r²SCAN on r²SCAN+rVV10 geometries gives one H2 molecule in borosilicate glass with four B to 15 Si (modelled as Si30B8O72) (at one cell's lowest site, centred 2.86 Å from the nearest atom of the undisturbed glass, closest contact H to O 2.61 Å) (remark: not checked against measurements; the glass is a bond-switching model) a binding energy of the dissolved species in the host (free gas as zero, negative if bound) of -0.03 eV.
HSE06 on r²SCAN+rVV10 geometries gives Ce-doped tetragonal HfO<sub>2</sub> (P42/nmc) with 6.25% of the cation sites substituted (clamped to the polar phase's (001) plane at -2% biaxial strain, in its own lowest orientation, one quasi-random Hf30Ce2O64 cell) (remark: the same calculation in r2SCAN+rVV10 missed its lab check) an energy referenced to the polar Pca21 film of 47.3 meV per formula unit.
r²SCAN gives a vacant O site with nitrogen introduced, located close to where amorphous Al<sub>2</sub>O<sub>3</sub> meets the (001) face of bixbyite In<sub>2</sub>O<sub>3</sub> (1.9 Å into the amorphous Al2O3 from interface 1) (remark: one site in one model; includes a wider rearrangement of the stack; a lower structure may be missing; not checked against measurements) a passivation reaction energy with respect to N<sub>2</sub> molecules, with the Fermi level at midgap of bixbyite In<sub>2</sub>O<sub>3</sub> (negative = exothermic) of 3.86 eV and a passivation reaction energy (negative if exothermic) from NH3, releasing 3/2 H2 (Fermi level at mid-gap of bixbyite In2O3) of 4.85 eV.
r²SCAN+rVV10//rev-vdW-DF2 gives the reaction CH3NCH2* + O* → CH3NCH* + OH* on Mo(321) (remark: the same calculation in rev-vdW-DF2 missed its lab check) an activation barrier from reactants adsorbed at infinite separation of 1.43 eV.
RPBE predicts that an isolated Mo adatom on Ti(0001) under 1.5% biaxial tensile strain (remark: the same calculation in r2SCAN+rVV10 missed its lab check on metal adatoms; functionals disagree on its spin) has an E<sub>ads</sub> (vs. isolated atom, negative = bound) of -4.160 eV.
r²SCAN + transition-state theory with r²SCAN vibrations predicts that Pt-Al divacancy in Pt2Al3 [P-3m1] (remark: this method missed its lab check on diffusion in compounds; a lower path may exist) has a base-10 logarithm of the point-defect diffusivity (cm²/s) at 300 °C for migration within the basal plane of -16.4.
r²SCAN+rVV10 predicts that tetragonal (P42/nmc) ZrO2 with Sc on 6.25% of the cation sites and compensating vacancies on 1.56% of the O sites (clamped to the polar phase's (111) plane at -1% biaxial strain, in its own lowest orientation, one quasi-random Zr30Sc2O63 cell) has a mean Bader charge on Sc atoms of 2.12 e, a mean Bader charge on Zr atoms of 2.69 e and a mean Bader charge on O atoms of -1.35 e.
r²SCAN+rVV10 predicts that initially bare amorphous Al2O3, after replacing 9.9 O per nm² by 2 F each (1.11 nm² cell) (remark: a rebuilt layer, which a real surface needn't reach; one patch of a glass that a learned potential made; the slab may be too thin) has a no. of broken back bonds (whole cell) of 3.
r²SCAN gives Sc on the Al sublattice at the Σ5 (310)[001] symmetric tilt GB of Cu3Au-type Al<sub>3</sub>Sc (substituting on the most open Al site, one antisite atom per 1.06 nm²) (remark: not checked against measurements) a bulk-to-segregation-site energy difference for the solute, substitutional in bulk Al<sub>3</sub>Sc as reference (negative = exothermic segregation) of -0.23 eV.
PBEsol gives Mn substituting for Al at the Σ5 (310)[001] symmetric tilt grain boundary in RhAl with the CsCl structure (one solute atom per 0.84 nm²) (remark: not checked against measurements) a Rice-Wang strengthening energy per solute atom (positive = strengthening, negative = embrittling), solute left at its as-cleaved site of 0.10 eV.
detailed balance with unit sticking on optB88-vdW//rev-vdW-DF2 gives AlI<sub>3</sub> on Al-terminated Al<sub>3</sub>Ti(110) (remark: the same calculation in rev-vdW-DF2 missed its lab check on binding energies; some starts fell apart, so it may be short-lived) a log10 k<sub>des</sub>(200 °C) in s⁻¹ of -7.5, a log10 k<sub>des</sub>(300 °C) in s⁻¹ of -3.3 and a log10 k<sub>des</sub>(400 °C) in s⁻¹ of -0.4.
LDA predicts that wurtzite GaN with Sr on 25% of the cation sites and Hf on 25% of the cation sites (stress-free, one quasi-random Ga24Sr12Hf12N48 cell) (remark: not checked against measurements) has a piezoelectric coupling coefficient k<sub>t</sub>^2 of 13.0 %.
ωB97M-V/SMD//B3LYP-D4 gives the fourth transition state in the aqueous cleavage of the Si-O bond of Si(OSiH3)F2-OSiH3 (a cluster model of SiO2) by acid hydrolysis with H3O⁺ (3 further explicit waters, etchant at 1 mol/L, associative path; at this point: Si-O breaks) a WBI(Si–O_leaving) of 0.21, an IAO charge on the central Si atom of 2.02 e and an IAO charge q(O) of the leaving atom of -0.86 e.
RPBE gives the Σ7 (321)[-111] symmetric tilt grain boundary in fluorite CoSi2 (remark: not checked against measurements; may include another fault beside the boundary; a lower structure may exist) a grain boundary energy of 1.052 J m-2.
r²SCAN+rVV10 predicts that La-doped tetragonal (P42/nmc) HfO<sub>2</sub> with La on 12.5% of cation sites and compensating vacancies on 3.12% of O sites (clamped to the polar phase's (001) plane at -2% biaxial strain, in its own lowest orientation, one quasi-random Hf28La4O62 cell) (remark: the tetragonal cell is distorted, and is tetragonal only on average) has a mean BEC of La of 4.24 e, a mean BEC of Hf of 5.20 e and a mean BEC of O of -2.62 e.
transition-state theory on r²SCAN+rVV10 predicts that the reaction Mo(NtBu)2(NMe2)2 → Mo(NtBu)2(NMe2)* + NMe2* (Mo(NtBu)2(NMe2)2 = bis(tert-butylimido)bis(dimethylamido)molybdenum) at a full inhibitor layer of pyridine (bound by pyridine → C5H4N* + ½ H2; 4.7 per nm²), less one molecule per cell, on bare W(110) (1.48 nm² cell, gas at 10 Pa) (remark: not checked against measurements; from a constrained structure, not a true saddle; with estimated vibrations) has a log10 of the frequency factor for reaction of the adsorbed molecule in s⁻¹ at 250 °C of 9.3 and a log10[k(250 °C)/s⁻¹] for the adsorbed precursor state reacting of -19.0.
r²SCAN+rVV10 gives a freestanding Hf<sub>0.5</sub>Zr<sub>0.5</sub>O<sub>2</sub> membrane with (101) faces and 8 cation layers, derived from the polar oIII polymorph (Pca2_1) (polar axis c, Hf and Zr in alternate planes, with 1 H2O taken up on each face per 37 Å² cell) (remark: not checked against measurements; it may have no barrier to the lower form; only metastable) an average cation Bader charge in cation layer 7 (counted from the positive polar surface) of 2.66 e and an average cation Bader charge in cation layer 8 (counted from the positive polar surface) of 2.64 e.
ωB97M-V//ωB97X-D3(BJ) predicts that the gas-phase dissociative ionization e⁻ + Al(CH2Ph)Cl2 → AlCl2⁺ + CH2Ph + 2 e⁻ (remark: not checked against measurements) has a minimum energy thermochemically required for the reaction at 0 K of 10.83 eV.
r²SCAN+rVV10//rev-vdW-DF2 predicts that the reaction AlH2(Cp)* → AlH(Cp)* + H* on Al-terminated γ-TiAl(110) (remark: the same calculation in rev-vdW-DF2 missed its lab check; the saddle has no imaginary mode on a rigid slab; the path may not begin at the reactant's pose; the slab's lower magnetic state isn't used) has an E<sub>TS</sub> relative to the gas-phase reactant of -2.23 eV.
scalar-relativistic CCSD(T) gives the chromium–copper neutral-atom pair in isolation (lowest electronic state found, head-on collision, by centre-of-mass energy) (remark: not checked against measurements) a minimum internuclear distance at a collision energy of 300 eV of 0.720 Å, a minimum internuclear distance at a collision energy of 1000 eV of 0.520 Å and a minimum internuclear distance at a collision energy of 3000 eV of 0.3648 Å.
PBEsol with spin-orbit coupling gives the In<sub>2</sub>S<sub>3</sub> analogue of monolayer α-In<sub>2</sub>Se<sub>3</sub> (at -1% biaxial strain, relaxed from a polar start, fourfold metal below and sixfold above) (remark: not checked against measurements; another form is lower than the polar one) a VBM with respect to the top-side vacuum level (at 0.25 of the way from Γ to M) of -6.971 eV and an E<sub>CBM</sub> at Γ w.r.t. the vacuum above the top surface of -5.767 eV.
ωB97M-V//ωB97X-D3(BJ) gives the gas-phase ion-pair formation e⁻ + PtBr4 → PtBr3⁺ + Br⁻ + e⁻ (remark: not checked against measurements; a ground state's spin is unsure) a minimum energy thermochemically required for the reaction at 0 K of 7.78 eV.
r²SCAN with spin–orbit coupling gives Pd1 Sn4 [Ccce, orthorhombic] (r2SCAN structure, axes c < a < b) a G/A (ballistic) across (001) of 0.369 ×10¹⁵ S/m², a G/A (ballistic) across (100) of 0.369 ×10¹⁵ S/m², a G/A (ballistic) across (010) of 0.329 ×10¹⁵ S/m², a G/A (ballistic) across (110) of 0.371 ×10¹⁵ S/m², a G/A (ballistic) across (101) of 0.365 ×10¹⁵ S/m² and a G/A (ballistic) across (011) of 0.376 ×10¹⁵ S/m².
r²SCAN+rVV10 gives a C atom (bonded to H, O and 2 C) of intact adsorbed iPrOH on dried amorphous SiO<sub>2</sub> surface with strained, exposed Si and a free OH density of 1.4 nm⁻² (coverage 0.69 per nm²) (remark: one small patch, and a learned potential made the glass; the surface is metastable, as it has a lower form; at best metastable, as a reacted form is lower) a carbon–hydrogen bond length of 1.09 Å, a carbon–oxygen bond length of 1.50 Å, a C-C bond distance of 1.51 Å and a height z (z = 0 at the top heavy atom of the adsorbate-free surface) of 0.8 Å.
PBE0-D3(BJ) gives gaseous Se(tBu)2 a Se-C bond distance, center to ligand of 1.990 Å, an intrinsic atomic orbital charge on the central Se of 0.04 e and a QTAIM charge on the central Se of 0.06 e.
r²SCAN+rVV10 gives trimethyl(pyrrolidino)silane adsorbed on bare Cu(111) (coverage 0.67 per nm², intact) (remark: this method missed its lab check) an adsorption energy (negative if bound) of -1.06 eV.
RPBE//rev-vdW-DF2 predicts that adsorbed cyclic CH<sub>2</sub>CH<sub>2</sub>CH<sub>2</sub>CH<sub>2</sub>CH<sub>2</sub> on the TiN(100) surface exposing both N and Ti (remark: the same calculation in rev-vdW-DF2 missed its lab check) has an adsorption energy E<sub>ads</sub> (negative = bound) of 0.28 eV and a formation energy w.r.t. CH<sub>4</sub>(g) + H<sub>2</sub>(g) of 4.39 eV.
ωB97M-V//ωB97X-D3(BJ) gives the gas-phase dissociative ionization e⁻ + SiMe(OH)2 → Si(OH)2⁺ + CH3 + 2 e⁻ (remark: not checked against measurements) a minimum energy thermochemically required for the reaction at 0 K of 10.70 eV.
scalar-relativistic PBE0 predicts that the krypton–xenon neutral-atom pair in isolation (lowest electronic state found, head-on collision, by centre-of-mass energy) (remark: the same calculation in r2SCAN missed its lab check on noble gases' repulsion below 80 eV) has a minimum internuclear distance at a collision energy of 1 eV of 2.831 Å, a minimum internuclear distance at a collision energy of 3 eV of 2.477 Å, a minimum internuclear distance at a collision energy of 10 eV of 2.063 Å, a minimum internuclear distance at a collision energy of 30 eV of 1.667 Å, a minimum internuclear distance at a collision energy of 100 eV of 1.273 Å and a minimum internuclear distance at a collision energy of 300 eV of 0.961 Å.
r²SCAN-D4//ωB97X-D3(BJ) gives the gas-phase dissociative ionization e⁻ + Mo(PhEt) → Mo + PhEt⁺ + 2 e⁻ (PhEt: ethylbenzene) (remark: not checked against measurements) a minimum energy thermochemically required for the reaction at 0 K of 9.17 eV.
DLPNO-CCSD(T)/CBS//B3LYP-D4 plus ωB97M-V/SMD solvation gives the aqueous cleavage of the Si-N bond of SiF3-NH2 (a cluster model of silicon nitride) by HF2⁻ (3 further explicit waters, etchant at 1 mol/L, associative path) (remark: this method missed its lab check; no saddle was found, so a constrained structure stands in for it) a Gibbs free energy of the first transition state (Si-F bond formation) relative to the separated reactants at 25 °C of 33.4 kJ mol⁻¹.
RPBE on r²SCAN geometries gives the O recoil in Si<sub>2</sub>N<sub>2</sub>O (disilicon dinitride oxide) (sinoite structure, axes c < b < a, bonded to 2 Si, 200-atom cell at 0 K, kicked along [0.31 -1 -0.4], 80° from pointing at a bonded neighbour, on a line that passes 0.8 Å from the N atom 4.1 Å ahead, one trajectory after a recoil of 13.1 eV) (remark: not checked against measurements) a stored defect energy after relaxation of 6.79 eV.